formula; symmetry; case; method; remark; result
zincblende ZnS with 4.17% Cd cation substitution; -; fully relaxed Zn₄₆Cd₂S₄₈ supercell, one special quasi-random structure; r2SCAN+rVV10; not checked against measurements; lattice parameter a 5.388 Å
In-Ga-Zn oxide (amorphous, 1:2:1 metal atomic ratio); -; hydroxyl's O at interstitial H (charge +1); r2SCAN ΔSCF; "a learned potential made the glass; some sites include a lasting rearrangement of the glass"; O 1s XPS BE shift variability between sites (1 SD, n = 32) 0.43 eV
2H-MoSe2; P63/mmc; Te on Se's site, with the pure elements as reservoirs; rev-vdW-DF2 with HSE06 band edges; not checked against measurements; "midgap formation energy 0.72 eV; most stable charge state with the Fermi level at midgap 0.00 e"
InP; -; C–vacancy complex (C_P–Vac_P), charge +1, spin 1/2, about Cs symmetry, nucleus: P with 4 In at 2.54 to 2.59 Å, 2.54 Å from the atom with the most spin, mean of 2 alike; PBEsol on HSE06 geometries; this charge is never the stable one; net spin within the atom's Voronoi cell 0.028 electrons
gaseous Si(tBu)Cl3; -; name: (tert-butyl)trichlorosilane; binary-encounter-Bethe (BEB) theory on G0W0 levels//ωB97X-D3(BJ); this method missed its lab check; maximum total EI cross section 24.3 Å²
amorphous Ga₂O₃; -; O atom (neighbours Ga at 1.82 Å (which has 4 O), Ga at 1.93 Å (5 O), Ga at 1.95 Å (5 O)), quenched sample no. 8, free of defects, convolved with a 1 eV broadening function, energies calibrated on the observed peak of ZnO; LAK with a full core hole on r2SCAN geometries; "such values missed their lab check; a learned potential made the glass"; "oxygen K-edge XAS onset (0.25 Mb cross-section threshold) 532.46 eV; O K-edge XAS centroid (528–548 eV) 538.98 eV; location of the 1st of 4 maxima in the O K-edge absorption cross-section 535.5 eV; hν at the 2nd of 4 O K-edge absorption maxima 539.4 eV; energy position of peak 3 of 4 in the O K-edge absorption spectrum 542.7 eV; energy position of peak 4 of 4 in the O K-edge X-ray absorption near-edge structure 546.3 eV"
the reaction W(CH3)6* → W(CH3)5* + CH3* on Si-terminated tetragonal WSi2(112) precovered with 3.2 N(CH3)2 per nm²; -; 1.24 nm² cell; RPBE//rev-vdW-DF2; -; "apparent activation energy relative to the gas-phase reactant 1.22 eV; ΔEa,app (covered − clean), with gas-phase reference states 0.81 eV"
CH₃OH* → CH₃* + OH* on CO-precovered Mo(110) (7.1 CO/nm²); -; periodic surface cell of 1.12 square nanometres; harmonic transition-state theory on RPBE//rev-vdW-DF2; "a lower path, on which other bonds change too, may exist; any barrier to entering the layer is left out"; log10 γ (reaction probability per gas-phase collision with the surface, no blocking by the layer, 300 °C) -12.2
TiAl3; I4/mmm; dissolved Rh, rich limits set by the pure elements or spontaneous vacancies, ignoring other compounds; r²SCAN; "this method missed its lab check; this route is in doubt"; "Q (V_Al mechanism, equilibrium, Ti-rich, from the most stable site) 2.90 eV; equilibrium activation energy Q for diffusion via Al vacancies in the Al-rich limit, measured from its lowest-energy site 5.09 eV"
Mo-site-doped 2H-MoTe₂ (P63/mmc) with an atomic ratio Sn/(Mo + Sn) of 4.17% (5.4×10²⁰ cm⁻³); -; bulk layered phase, periodic dopants (q = 0), cell fixed to the undoped r2SCAN+rVV10 lattice; r2SCAN+rVV10; not checked against measurements; "average linear lattice strain if the cell were allowed to relax 0.395 %; fractional change in the c lattice constant if the supercell were relaxed -0.358 %; fractional change in lattice spacing normal to c if the supercell were relaxed 0.771 %; Δa/a per unit doping concentration 7.30 Å^3; calculated strain-induced band-gap shift (dopant lattice strain only) -0.039 eV"
Nb-substituted perovskite KTaO₃ (2 Nb on Ta sites per 8 formula units); -; single SQS realization, lattice and atoms fully relaxed at zero pressure, Cm, axes apc ≤ bpc ≤ cpc; r2SCAN+rVV10; "not checked against measurements; functionals disagree on how polar it is; includes local shifts around the defects"; "polar displacement parallel to a averaged over tantalum sites 0.023 Å; mean polar displacement Δ_Ta along b 0.023 Å; average Ta polar off-centering along c 0.023 Å"
MoO₂Cl₂ on unpassivated Si(111) (2×2) with adatoms and rest atoms; -; associative (non-dissociative) adsorption at 0.65 nm⁻²; r2SCAN+rVV10; "this method missed its lab check; not fully relaxed; at best metastable, as a reacted form is lower in r2SCAN+rVV10"; adsorption energy, defined as E(adsorbate/surface) − E(surface) − E(free adsorbate) -2.96 eV
unfunctionalized TiN(100); -; ordered monolayer of the carboxylic acid C7H5F9O2 (R-COOH → RCOO* + ½ H2, R = 1H,1H,2H,2H-perfluorohexyl), areal density 3.2 nm⁻², 2-molecule supercell; optB88-vdW on rev-vdW-DF2 geometries; "not checked against measurements; noisy by about 0.05 eV"; φ (uncoated substrate) 3.19 eV
V_O–2F complex near the a-Al₂O₃/bixbyite In₂O₃(001) interface; -; depth into In₂O₃ (bixbyite) from interface 1: 2.4 Å; HSE; "one site in one model; not checked against measurements"; "binding energy (positive if bound) relative to 2 separate atoms of interstitial F 7.2 Å into the bixbyite In2O3 (Fermi level at the VBM of bixbyite In2O3) 3.94 eV; binding energy (positive if bound) relative to 2 separate atoms of interstitial F 7.2 Å into the bixbyite In2O3 (Fermi level at mid-gap of bixbyite In2O3) 3.94 eV"
CMo; P6̄m2; Fe on the Mo site (Fe_Mo), rich limits from the elemental reference phases or the onset of spontaneous vacancy formation, neglecting secondary compound phases; optB86b-vdW on r2SCAN geometries; not checked against measurements; "dissolution energy of Fe from bulk Fe (Mo-rich) 1.66 eV; dissolution energy of Fe from bulk Fe (C-rich) 1.21 eV"
In-Ga-Zn oxide (amorphous, 3:2:1 metal atomic ratio); -; "In atom (bonded to 5 O; 2.83 Å from the defect) at interstitial H (charge +1; as a hydroxyl; nearest metals Ga at 2.5 Å, In at 2.6 Å, In at 2.8 Å, In at 3.1 Å and In at 3.3 Å)"; HSE06 on r2SCAN geometries; "such values missed their lab check, which had only other elements; a learned potential made the glass"; ¹¹⁵In NMR quadrupolar coupling parameter C_Q 120 MHz